DFT results

Crystal	Symmetry	System	Functional	Calculated E<sub>g</sub>^dir [eV]
Mg<sub>2</sub>CdHg<sub>3</sub>O<sub>6</sub>	R3, rhombohedral	biaxially strained by +2% in the (0001) plane	HSE06+D3(BJ)	0.673
rhombohedral CsGeCl3	R3m	on the lattice of CsGeBr3	GW (G0W0 from PBE)	3.476